We ran GGA-PBEsol on trigonal Al2InGa3As6 (space group P31m, #157) (+0.8% biaxial strain in the (0001) plane) and found that its electron effective mass m* is 0.04 m0.
We ran GGA-PBEsol on tetragonal RbLaSn2O6 (space group P4/mmm, #123) (+1.5% biaxial strain in the (100) plane) and found that its electron effective mass m* is 0.18 m0.